First-principles data

SiC [No. 216], interstitial C at the C core of the 90° Shockley partial, Burgers vector 1/6⟨112⟩, line along ⟨110⟩, glide plane (111), core structure: glide set, with the double-period reconstruction, one defect per 12.3 Å of line / DFT-r2SCAN (remark: this method missed its lab check in Si) / Eb to the dislocation (Eb > 0 attractive), EF − E_VBM = 0.52 eV: 4.63 eV / Eb to the dislocation (Eb > 0 attractive), EF − E_VBM = 1.72 eV: 5.67 eV